Computed values

[DFT-LDA] SnRh₅ (Cmmm, orthorhombic): ΔEf = -0.16 eV per atom
[DFT (PBEsol)] TlO (I4/mmm, tetragonal): ΔEf = -0.68 eV per atom
[N12] Bi₃Sc₄SbSe₄ (I4mm, tetragonal): ΔEf = -0.98 eV per atom
[PET-OMAD-S (machine-learned potential)] GaAl₄InN₆ (Cm, monoclinic): ΔEf = -1.09 eV per atom
[HSE06 hybrid DFT] GaY2Ag (Fm-3m) (remark: doubtful: it includes the strain energy of another functional's geometry): ΔEf = -0.56 eV per atom
[HSE06 hybrid DFT] Cs2Ag2TiS4 (C222): ΔEf = -1.15 eV per atom
[WC] BaCuPF (P4/nmm): ΔEf = -1.88 eV per atom
[DFT-LDA] Ta6Zn2GaAl3 (C2) (remark: doubtful: it includes the strain energy of another functional's geometry): ΔEf = -0.14 eV per atom
[r2SCAN+rVV10] Mn5SSe3Te (R3m) (remark: not the ground state; doubtful: it includes the strain energy of another functional's geometry): ΔEf = -0.81 eV per atom
[DFT (PBEsol)] AlHg₂CuS₄ (I4̄2m, tetragonal): ΔEf = -0.51 eV per atom
[r2SCAN+D3(BJ)] Sr₄AsBiO (I4mm, tetragonal) (remark: doubtful: it includes the strain energy of another functional's geometry): ΔEf = -1.83 eV per atom
[r2SCAN meta-GGA] Nb₂ZrHfGe₂ (I4mm, tetragonal): ΔEf = -0.74 eV per atom
[HSE06 hybrid DFT] W₃Nb (Immm, orthorhombic) (remark: doubtful: it includes the strain energy of another functional's geometry): ΔEf = -0.06 eV per atom
[DFT (PBEsol)] CoCr₃ (Pmmm, orthorhombic): ΔEf = 0.20 eV per atom
[r2SCAN meta-GGA] PdV₂SrSe₈ (P3̄, trigonal): ΔEf = -0.70 eV per atom
[r2SCAN+SOC] V₂TaHfC₄ (Cmmm, orthorhombic): ΔEf = -0.66 eV per atom
[r2SCAN meta-GGA] AlRuTaTi (Pmmm, orthorhombic): ΔEf = -0.40 eV per atom
[PET-OMat-S (machine-learned potential)] Ti4ZnAlN2 (P-6m2): ΔEf = -1.13 eV per atom
[r2SCAN meta-GGA] Li3AgGe2O6 (P21): ΔEf = -1.75 eV per atom
[DFT-LDA] NaScSSe (R3m, rhombohedral): ΔEf = -1.64 eV per atom
[DFT-LDA] AgAlO2 (Pna21): ΔEf = -2.07 eV per atom
[AM05] Al₄GaSb₅ (Cm, monoclinic): ΔEf = -0.09 eV per atom
[SevenNet-0 (machine-learned potential)] KScC2O6 (R-3): ΔEf = -2.18 eV per atom
[DFT (PBEsol)] CaZnF5 (C2/c): ΔEf = -2.62 eV per atom
[PBEsol+D3] Sr2CdO2ClBr (I4mm): ΔEf = -2.36 eV per atom
[r2SCAN+rVV10] BaCa2F6 (Immm): ΔEf = -4.21 eV per atom
[r2SCAN meta-GGA] MoSrO₄ (R3̄m, rhombohedral): ΔEf = -2.37 eV per atom; vs measured: MoSrO4 (I41/a): formation enthalpy -370.3 kcal/mol (298 K)
[r2SCAN meta-GGA] CdLa₂Si₂ (Immm, orthorhombic): ΔEf = -0.61 eV per atom
[r2SCAN+D3(BJ)-ATM] CsAuBr6 (R-3): ΔEf = -0.75 eV per atom
[DFT (PBEsol)] Sr₂SF₂ (I4/mmm, tetragonal): ΔEf = -3.17 eV per atom
[vdW-DF3-opt1] LiGeN (P63mc): ΔEf = -0.45 eV per atom
[r2SCAN meta-GGA] Sr₃BaSbBr₅ (Imm2, orthorhombic): ΔEf = -2.26 eV per atom